DFT results

## Ga2O3 (amorphous), Ga atom (bonded to 5 O at 1.87 to 2.25 Å), pristine, quenched model 5
HSE06 on r2SCAN geometries results
remark: such values missed their lab check; a learned potential made the glass
quadrupole interaction constant C_Q of the ⁷¹Ga nucleus: -15.8 MHz

## amorphous gallium zinc oxide with an atomic Ga:Zn ratio of 5:1, Ga atom (bonded to 6 O; 3.50 Å from the defect) at an O vacancy holding one H (charge +1; as H on metal; the missing O was bonded to 3 Ga; nearest metals Ga at 1.7 Å, Ga at 2.3 Å, Ga at 2.5 Å, Ga at 2.9 Å and Ga at 3.3 Å)
r²SCAN results
remark: such values missed their lab check; a learned potential made the glass
quadrupole interaction constant C_Q of the ⁷¹Ga nucleus: 19.3 MHz
asymmetry η_Q of the quadrupole coupling tensor: 0.89